First-principles data

transition-state theory on r2SCAN+rVV10 (no better than guessing on published processes) predicts that the initial uptake of tricarbonyl(1,3-cyclohexadiene)ruthenium after the inhibitor acetic acid (100 Pa; a full layer wherever it stays) on clean TiN(100) vs. a-SiO2 with 4.1 OH/nm² (precursor at 10 Pa) (remark: this method missed its lab check on sticking probabilities; first steps on ideal surfaces, not a film's selectivity; one patch of a glass that a learned potential made; the slab has a lower form; this approach missed its lab check on selectivity; uptake on TiN(100) may be too low) has a log10 of the uptake rate on TiN(100) over that on SiO2 (150 °C) of -27.5 and a log10 of the uptake rate on TiN(100) over that on SiO2 (250 °C) of -22.7.